[r²SCAN] intermetallic YSn2 in Cmcm, orthorhombic: CIELAB lightness L* = 79, colour parameter a* = 1, b* (CIELAB color) = 3, CIE 1976 a,b chroma = 4
[r²SCAN] intermetallic FeRhPdCu in F-43m, cubic: CIELAB lightness L* = 85, colour parameter a* = -1, b* (CIELAB color) = 2, CIE 1976 a,b chroma = 3
[r²SCAN] intermetallic Fe3Rh4Zn in R-3m, rhombohedral: CIELAB lightness L* = 81, colour parameter a* = 0.00, b* (CIELAB color) = -2, CIE 1976 a,b chroma = 2
[r²SCAN] intermetallic SrSn5 in Immm, orthorhombic: CIELAB lightness L* = 89, colour parameter a* = 1, b* (CIELAB color) = 2, CIE 1976 a,b chroma = 2